DFT results

When interstitial O beneath the Si-terminated (011) surface of MnP-type RhSi (axes b < a < c, weakest-bound atom of a 10.1 O atoms/nm² adlayer (8 per cell), rest left on the surface, most stable site 2.15–4.3 Å below the surface) is calculated with rev-vdW-DF2 (remark: the layer reconstructs the surface, and other reconstructions may be lower; a whole plane shifted sideways, so it may depend on the slab's size), the lowest of the three vibrational frequencies of O (host atoms fixed) is 254 cm^-1, the frequency ν of the second stiffest of the three localized O modes with the host held fixed is 558 cm^-1 and the highest of the three vibrational frequencies of O (host atoms fixed) is 576 cm^-1.
When interstitial O in the Pt(111) subsurface (O coverage 4.2 atoms/nm² (2 per cell), most weakly bound atom at its most stable site 2.15–4.3 Å below the surface, the rest staying adsorbed) is calculated with rev-vdW-DF2, the lowest of the three vibrational frequencies of O (host atoms fixed) is 503 cm^-1, the frequency ν of the second stiffest of the three localized O modes with the host held fixed is 512 cm^-1 and the highest of the three vibrational frequencies of O (host atoms fixed) is 515 cm^-1.
We ran rev-vdW-DF2 on subsurface interstitial O under the Ru(10-11) surface (the most weakly bound atom of an adsorbed layer of 15.1 O atoms/nm² (10 per cell), with the others left on the surface, most stable site up to 2.15 Å deep) and found that its lowest of the three vibrational frequencies of O (host atoms fixed) is 550 cm^-1, its frequency ν of the second stiffest of the three localized O modes with the host held fixed is 581 cm^-1 and its highest of the three vibrational frequencies of O (host atoms fixed) is 676 cm^-1.
We ran rev-vdW-DF2 on the transition state for inward diffusion of O at RuAl(110) with mixed Al/Ru termination (end states: most stable surface site and most stable subsurface site down to 2.15 Å, moving atom: the most weakly adsorbed of 8 O per cell (10.5 nm⁻²), others remain adsorbed) (remark: the saddle leads to a state with another adatom moved) and found that its smaller of the two oxygen normal-mode frequencies transverse to the reaction path with the host immobilized is 550 cm^-1 and its wavenumber ν̃ of the higher of two localised O modes across the path in a static lattice is 593 cm^-1.
We ran r2SCAN meta-GGA on a single O atom inserted into amorphous Ru$_{46}$W$_{28}$N$_{26}$ (in one cell, at the most stable site, with nearby atoms W 2.00, Ru 2.07, W 2.07, W 2.21 Å away) (remark: a most stable site has a host atom moved to another place, and a lower one may have been missed; a learned potential made the glass) and found that its lowest of the three O vibrational frequencies with host atoms fixed is 463 cm^-1, its median of the three oxygen vibration frequencies in the frozen-host approximation is 511 cm^-1 and its highest of the three O vibrational frequencies with host atoms fixed is 550 cm^-1.
We ran rev-vdW-DF2 on N-terminated ε-TaN(10$\bar{1}$1) slab with O in a subsurface interstitial position (energetically most favourable site 2.15–4.3 Å into the slab, at 1.2 O atoms per square nanometre) and found that its lowest of the three vibrational frequencies of O (host atoms fixed) is 633 cm^-1, its frequency ν of the second stiffest of the three localized O modes with the host held fixed is 672 cm^-1 and its highest of the three vibrational frequencies of O (host atoms fixed) is 685 cm^-1.